First-principles data

Within r2SCAN on HSE06 geometries, the Mg_Hf–Si_Hf pair in polar orthorhombic HfO2 (#29) (charge -1, spin 1/2, about C1 symmetry, nucleus: Hf with 7 O at 2.09 to 2.22 Å, 3.58 Å from the atom with the most spin) (remark: this charge is never the stable one; the electron may be partly the host's own; the isotropic part lacks core polarization) is found to have a Hf-177 isotropic HFCC of -9.06 MHz and a ¹⁷⁷Hf anisotropic hyperfine parameter b (A∥ = a + 2b) of 0.25 MHz.